Computed values

Q: What does PET-MAD-S 1.6 (machine-learned potential) give for laffittite (AgHgAsS3)?
A: The formation energy is -0.22 eV per atom.

Q: What does DFT-LDA give for MgInGe (space group F-43m, cubic)?
A: The density of states within about 0.2 eV of the Fermi level is 0.594 states/eV per atom, the mean Fermi velocity is 8.196 10⁵ m/s, the elastic constant C11 is 50.04 GPa, the elastic constant C12 is 49.69 GPa and the elastic constant C44 is -16.65 GPa.

Q: What does rVV10 give for WTe2 (tungsten(IV) telluride) (space group Pa-3, cubic)?
A: The formation energy is 0.47 eV per atom.
When WTe2 (Pmn21) is measured, the formation enthalpy is -38 kJ/mol (single crystal, 298.15 K, fluorine combustion calorimetry).

Q: What does MACE-MPA-0+D3(BJ) (machine-learned potential) give for W4S3Se5 (space group P3m1, trigonal) (+2.25% [0001] uniaxial strain)?
A: The volume is 19.9 Å³ per atom.

Q: What does WC give for ZrTaCoSi2 (space group I-4m2, tetragonal) (biaxially strained by -3% in the (001) plane)?
A: The theoretical band gap is 0.00 eV.

Q: What does DFT (PBEsol) give for Pb2HfTiS6 (space group Amm2, orthorhombic)?
A: The formation energy is -0.96 eV per atom.

Task: estimate the MACE-MPA-0 (machine-learned potential) result for MgZn3S3Te (space group P3m1, trigonal).
Answer: elastic constant C44 18.57 GPa

Q: What does SevenNet-0 (machine-learned potential) give for Co3Fe (space group P-6m2, hexagonal)?
A: The volume is 10.0 Å³ per atom.

Q: What does vdW-DF give for TaMoP2Cl2 (space group P-6m2, hexagonal) (at 2 GPa)?
A: The volume is 18.9 Å³ per atom.

Task: estimate the LDA+SOC result for B2NAs (space group P-6m2) (on the lattice of B2NP).
Answer: theoretical band gap 0.00 eV

Task: estimate the PET-OMat-S (machine-learned potential) result for Au2BrI (space group R3m, rhombohedral).
Answer: formation energy -0.02 eV per atom

Task: estimate the DFT (PBEsol) result for GeZnSn2O6 (space group R3, rhombohedral).
Answer: theoretical smallest direct gap 2.214 eV